Computed values

Crystal, Space group, System, Theory, Remark, E_vac − EF [eV]
LaRh2CoGa4, R-3m, "(11-20) surface, 8.3 Å film", HSE06, -, 4.03
LaNiBN, "P4/nmm, No. 129", "(100) surface plane, d_slab = 5.6 Å", r2SCAN, doubtful, 2.75
Ca4AgCuN2, Amm2, "(010) surface, 8.8 Å film", PBEsol, doubtful, 3.05
Co2MoSi3, "R3m, No. 160", "(11-20) surface plane, d_slab = 7.6 Å", PBEsol, -, 4.74
Au2GaSn2, Cmc21, "(110) surface, 8.1 Å film", HSE06, -, 4.26
Ru3Pt5, P4/mmm, "(110) surface, 9.6 Å film", LDA, -, 5.60
TaNiP, "Pnma, No. 62", "(010) surface plane, d_slab = 7.1 Å", TM, -, 4.54
AuPd2InSn2, -, "(10-10) film, about 12 Å thick (on the ordered crystal's own axes), with Pb for the outermost Sn", HSE06, "doubtful: the cells may differ in a second way, such as a distortion that only some of them made, so their differences needn't come from the stated change", 4.00
TiMoSe4, Cm, "sheet, 2 layers", vdW-DF3-opt2, -, 5.88
Sc7Ge2Te2, Imm2, "(010) surface, 6.9 Å film", PBEsol, -, 3.97
Pu2Rh2In, "P4/mbm, No. 127", "(100) surface plane, d_slab = 7.4 Å", LDA, -, 3.37
ScZr8, -, "(10-10) thin film, ~7 Å slab cut parallel to the {11-20} planes of the hexagonal parent structure", PBEsol, -, 4.24